compound  space group  system  theory  remark  result
4H-silicon carbide  P63mc, No. 186  defect pair of substitutional Mg on the Si site and substitutional Mg on the Si site, h and k Si sites, moment 3 μB for q = -1 and 2 μB for q = -2, metastable structure for q = -2  DD-r2SCAN  the spin is unsure; the pair isn't bound at some charges  transition level above valence band (-1/-2) 1.26 eV; transition level below conduction band (-1/-2) 2.25 eV
bare RuAl(110)  -  ordered monolayer of the thiol C6HF5S (R-SH → RS* + ½ H2, R = pentafluorophenyl), 2.66 molecules per nm², 1 per cell  r2SCAN+rVV10 on rev-vdW-DF2 geometries  this kind of calculation missed its lab check; r2SCAN+rVV10's magnetism here may be an artefact; such changes were mostly too negative; a packing with broken molecules is lower, so the layer may not last  change in work function on coating 0.17 eV
F-covered Si(110) with one adatom bound to each topmost Si  -  etch step Cl2(g) → Cl (on a further Si and its neighbour Si) + Cl (on the site's own Si), with the surface's Si-Si parted (the first reaction of Cl2 near the Si-Si chain bond of (*Si)(*SiF)2SiF), cell area 1.25 nm²  r2SCAN+rVV10  -  change in the cell's outward dipole (at the transition state, from the surface before the step) -0.66 e Å; change in the cell's outward dipole (with the products adsorbed, from the surface before the step) 0.02 e Å
amorphous In-Ga oxide (In:Ga = 1:5)  -  Ga atom (bonded to 3 O and 1 H; to 4 O without the defect; 1.68 Å from the defect) at an O vacancy holding two H (charge 0; as two H on metals; the missing O was bonded to 3 Ga; nearest metals Ga at 1.9 Å, Ga at 2.0 Å, Ga at 2.1 Å, Ga at 3.7 Å and Ga at 3.9 Å)  HSE06 on r2SCAN geometries  such values missed their lab check; a learned potential made the glass  quadrupole coupling C_Q of ⁷¹Ga -24.8 MHz
short-circuited TiB2(0001)/ZrO2(001)/TiB2(0001) capacitor with a polar Pca2_1 film and Ti-terminated electrodes  -  8-cation-plane slab, TiB2 of AlB2 type strained in plane to fit the ferroelectric, abrupt interfaces, no domain walls, P taken relative to the cubic CaF2-type phase, planes counted from the interface where P points into the film  r2SCAN+rVV10  not checked against measurements; the film became distorted at an interface  out-of-plane polar cation-anion offset in cation plane 2 0.25 Å; out-of-plane polar cation-anion offset in cation plane 3 0.27 Å; out-of-plane polar cation-anion offset in cation plane 4 0.27 Å; out-of-plane polar cation-anion offset in cation plane 5 0.27 Å; out-of-plane polar cation-anion offset in cation plane 6 0.26 Å; out-of-plane polar cation-anion offset in cation plane 7 0.17 Å
a single Ga adatom on θ-TaN(0001), with a full layer of NH in the places of the next N  -  -  transition-state theory on rev-vdW-DF2  the same calculation in r2SCAN+rVV10 missed its lab check on barriers; an idealized termination  rate per path of hopping in the easiest direction (25 °C) 2.2e+10 s⁻¹; rate per path of hopping in the easiest direction (100 °C) 5.8e+10 s⁻¹
amorphous In-Ga-Zn oxide (In:Ga:Zn = 2:1:3)  -  O atom (neighbours Zn at 1.91 Å (which has 4 O), Ga at 1.91 Å (4 O), Zn at 1.96 Å (4 O), In at 2.26 Å (6 O); 2.78 Å from the defect) at an O vacancy (charge 0; the missing O was bonded to 2 In and 1 Zn; nearest metals In at 2.0 Å, Zn at 2.3 Å, In at 2.6 Å, Zn at 2.6 Å and In at 3.0 Å)  r2SCAN ΔSCF  not checked against measurements; a learned potential made the glass; it may ionize in a larger cell  core-level O 1s binding-energy shift (relative to its element's mean in the defect-free film) 0.62 eV
hydroxylated α-cristobalite SiO2(101) (single silanols, 4.9 OH/nm²)  -  band of the Si-O stretch of OH bonded to Hf and Si (one mode per cell) at the reacting site after the step O-HfCl3* + H2O2 → O-HfCl2(OOH)* + HCl (earlier: HfCl4 binds at O-H and loses Cl as HCl), 1.6 nm² surface cell  rev-vdW-DF2  the product may have lower forms  mean length of the stretching bonds 1.692 Å
Br-covered W(110) (0.9 Br atoms per nm² on the terrace)  -  etch step *WBr4 + *Br → WBr5(g) (the W is an adatom, and takes Br from the terrace), 1.13 nm² supercell  rev-vdW-DF2//r2SCAN+rVV10  not checked against measurements; its electronic state is in doubt  reaction energy (to the adsorbed product in its lowest form found) 1.14 eV
cubic copper  Fm-3m, No. 225  randomly placed W atoms on Cu sites, N_defects/N_sites = 5.8/100  DFT (PBEsol)  -  root-mean-square displacement of the atoms from their lattice sites 0.05 Å; largest principal strain against the perfect crystal at equal volume (in any cell, uncertain by up to 2 points) 0.3 %
bare α-Al2O3 (0001) substrate  -  Cl atom (in Cl2OW; bonded to W) of reacted WOCl4 (split into Cl2OW (on Al and O) and 2 × Cl (on Al)), θ = 0.73 nm⁻²  r2SCAN on r2SCAN+rVV10 geometries  other products may be lower  Bader charge of Cl (ground state) -0.43 e
In0.5Ga0.5As(110) (clean surface)  -  Mo atom (bonded to 2 O and 2 Cl, and to As of the surface) of intact adsorbed MoO2Cl2, θ = 0.69 nm⁻²  r2SCAN+rVV10  the alloy is an ordered stand-in  shortest bond length Mo-O 1.67 Å; longest bond length Mo-O 1.74 Å; shortest bond length Mo-Cl 2.29 Å; longest bond length Mo-Cl 2.48 Å; bond length Mo-As (to the surface) 2.72 Å; height above the adsorbate-free surface's top heavy atom 1.6 Å